Simulation summary

r²SCAN+rVV10 predicts that a neutral Ti monovacancy (V_Ti) (site 1 of 2) in Ir3Rh3Ti2 (P-6m2) (simulation box of 24 atoms) has an electronic density of states near the Fermi level (within about 0.4 eV) of 0.749 states/eV per atom.
N12 predicts that ZrTe2 (zirconium ditelluride) (C2/m) has an electronic density of states near the Fermi level (within about 0.4 eV) of 0.333 states/eV per atom.
EV93 predicts that In2YZn (P4/mmm) has an electronic density of states near the Fermi level (within about 0.4 eV) of 0.360 states/eV per atom.
r2SCAN gives Sc16SeS (P-62m) an electronic density of states near the Fermi level (within about 0.4 eV) of 1.045 states/eV per atom and a mixing energy relative to Sc8Se and Sc8S in the P-62m structure of 1.831 meV per atom.